We ran HSE06 on r2SCAN geometries on Re on Si's site at the 90° Shockley partial in Si (space group Fd-3m) (Burgers vector 1/6⟨112⟩, line along ⟨110⟩, glide plane (111), core structure: glide set, with the double-period reconstruction, one defect per 15.4 Å of line) (remark: the same calculation in r2SCAN missed its lab check) and found that its binding energy to the dislocation (positive if they attract, Fermi level 0.09 eV above the valence band) is 0.94 eV and its binding energy to the dislocation (positive if they attract, Fermi level 0.97 eV above the valence band) is 1.09 eV.
When interstitial Cu at the Ga core of the perfect 60° dislocation in GaAs (space group F-43m) (Burgers vector 1/2⟨110⟩, line along ⟨110⟩, glide plane (111), core structure: glide set, with a 5/7 ring and a single period, one defect per 16.0 Å of line) is calculated with HSE06 on r2SCAN geometries (remark: the same calculation in r2SCAN missed its lab check in Si; includes the potential of a charged line, which depends on the cell), the binding energy to the dislocation (positive if they attract, Fermi level at mid-gap, charge -1 at the core and +1 in the bulk) is 0.40 eV and the binding energy to the dislocation (positive if they attract, charge +1) is 0.21 eV.
When Ta on Si's site at the Si core of the 30° Shockley partial in SiC (space group F-43m) (Burgers vector 1/6⟨112⟩, line along ⟨110⟩, glide plane (111), core structure: glide set, with its core atoms paired along the line, one defect per 12.3 Å of line) is calculated with r²SCAN (remark: this method missed its lab check in Si), the binding energy to the dislocation (positive if they attract, Fermi level 0.49 eV above the valence band) is 0.71 eV and the binding energy to the dislocation (positive if they attract, Fermi level 1.72 eV above the valence band) is 0.71 eV.
We ran HSE06 on r2SCAN geometries on interstitial Li at the In core of the 90° Shockley partial in InP (space group F-43m) (Burgers vector 1/6⟨112⟩, line along ⟨110⟩, glide plane (111), core structure: glide set, with the double-period reconstruction, one defect per 16.7 Å of line) (remark: the same calculation in r2SCAN missed its lab check in Si; includes the potential of a charged line, which depends on the cell) and found that its binding energy to the dislocation (positive if they attract, charge +1) is 0.37 eV.